First-principles data

## Fe2Pd5Pt (I4/mmm, no. 139)
PBEsol results
E_mix (ref. FePt3 and FePd3, both Pm-3m): -7.805 meV per atom
Poisson's ratio (Hill): 0.330
longitudinal sound velocity vl (polycrystalline): 5.061 km/s
shear sound speed (polycrystalline): 2.550 km/s
Debye characteristic temperature from elastic data: 352.8 K